At the ωB97M-V//r2SCAN+rVV10 level, EtSH adsorbed on amorphous SiO2 with 4.1 F per nm² (0.69 intact molecules per nm²) (remark: not checked against measurements; one small patch, and a learned potential made the glass; the surface is metastable, as it has a lower form) shows an adsorption energy E_ads (negative = exothermic) of -0.48 eV.

According to transition-state theory on rev-vdW-DF2//r2SCAN+rVV10, the reaction N-H* + Ru(tmm)(CO)3 → N-Ru(CO)3(tmm·H)* (Ru(tmm)(CO)3 = tricarbonyl(trimethylenemethane)ruthenium) at a full inhibitor layer of benzenethiol (bound by PhSH + NH2* → C6H5S* + NH3; 3.4 per nm²) on amorphous Si₃N₄ with 4.3 NH₂ and 4.3 NH per 100 Å² of surface (A = 1.16 nm², P = 10 Pa) (remark: not checked against measurements; from a constrained structure, not a true saddle; its edge-sharing tetrahedra may be unusually reactive; one patch of a glass that a learned potential made; the final products' energy is unknown; the slab has a lower form; with estimated vibrations) has a log10 of the site-normalized net reaction rate in s⁻¹ at 150 °C, with competing channels neglected of -43.2, a log10 of the site-normalized net reaction rate in s⁻¹ at 250 °C, with competing channels neglected of -35.0 and a log10 of the site-normalized net reaction rate in s⁻¹ at 350 °C, with competing channels neglected of -29.5.

At the RPBE//r2SCAN+rVV10 level, the reaction C2H5S* → C2H4 + SH* at a full inhibitor layer of ethanethiol (bound by EtSH → C2H5S* + ½ H2; 6.3 per nm²) on bare Ru(0001) (1.57 nm² cell) (remark: r2SCAN+rVV10 missed its lab check on layers' densities and losses; a higher saddle may lie on the way; the path was followed in a higher electronic state; the saddle covers only part of the step) shows a kinetic barrier of 1.39 eV.

According to r2SCAN+rVV10, MoCl5 adsorbed on Si(100)-2×1:H, with a single H on every dimer atom (surface cell area 1.18 nm²) has a d_min(Mo_molecule–H_surface) of 1.95 Å and a maximum Mo-Cl bond elongation upon adsorption of 4 %.

At the harmonic transition-state theory on r2SCAN+rVV10//rev-vdW-DF2 level, the reaction CH3* → CH2* + H* on Al-terminated RuAl(100) precovered with 5.6 CH3 per nm² (supercell area of 1.07 nm²) (remark: the same calculation in rev-vdW-DF2 missed its lab check on clean surfaces' barriers; the layer rearranges into a higher form than its reference, and a lower one may exist) shows a decadic logarithm of the forward rate coefficient in s⁻¹ at 200 °C of -4.0, a decadic logarithm of the forward rate coefficient in s⁻¹ at 300 °C of -1.1 and a decadic logarithm of the forward rate coefficient in s⁻¹ at 400 °C of 0.9.

At the r2SCAN+rVV10 level, La-doped wurtzite Al₀.₇₅Sc₀.₂₅N with La on 16.7% of cation sites ((0001) epitaxial film, 0% biaxial strain, alloy modeled by one Al₂₈Sc₁₂La₈N₄₈ SQS) (remark: this method missed its lab check) shows a kt² of 11.5 %.

At the ωB97X-D3(BJ) level, gaseous GaHF2 (name: difluorohydridogallium) shows a ZPE of 0.298 eV.

According to r2SCAN+rVV10//rev-vdW-DF2, the reaction AlI3* + CuI* → AlI4* + Cu* on Al-terminated θ-CuAl2(001) (remark: the same calculation in rev-vdW-DF2 missed its lab check; further bonds break past the saddle) has an E_a relative to separately adsorbed reactants of 1.17 eV.